Computed values

1. Al₂Ga (I4/mmm): DFT-r2SCAN formation energy 0.07 eV per atom
2. LiAs (P2₁2₁2₁): DFT-r2SCAN mean mass of the heavier carrier 0.72 mₑ
3. ZrTi3H4 (Cmmm): DFT-PBEsol formation energy -0.43 eV per atom
4. MgLaGeH (P6̄m2): DFT-r2SCAN density 5.20 g/cm³, energy above competing phases 12 meV/atom, cohesive energy 3.72 eV/atom
5. Zr₃Hf₂Sb₃Se (P6₃/mcm): DFT-r2SCAN density 9.34 g/cm³, energy above competing phases 44 meV/atom, cohesive energy 5.29 eV/atom, states at Fermi level 0.56 per eV per atom
6. IrAsSe (Pmn2₁): DFT-r2SCAN net magnetic moment 0.00 μB per atom
7. Si₁₂O₂₃ (C2): an optimally tuned hybrid (PBE-based) computed excess of the least direct gap over the band gap, by the optimally tuned hybrid 0.00 eV, tuned share of exact exchange at short range 53.1 %, spread of the Wannier function that it's tuned on 2.29 Å²
8. NbO₂I (P2₁/m): optB86b-vdW net magnetic moment 0.00 μB per atom